| Compound | Space group | Case | Method | Remark | Nearest-neighbor distance of Cu at the dislocation core, charge state -2 [Å] | Löwdin charge on Cu at the dislocation core in charge state -2 [e] | Lowest-energy site to core center distance (q = -2) [Å] | Excess Voronoi volume of its most stable site in the clean dislocation core, for charge state -2 [%] |
|---|---|---|---|---|---|---|---|---|
| GaAs | F-43m | Cu on Ga's site at the As core of the Lomer edge dislocation, Burgers vector 1/2⟨110⟩, line along ⟨110⟩, glide plane (001), core structure: 5/7 ring, one defect per 16.0 Å of line | r2SCAN | the crystal between the cell's cores is strongly sheared | 2.40 | 0.71 | 3.3 | 18.9 |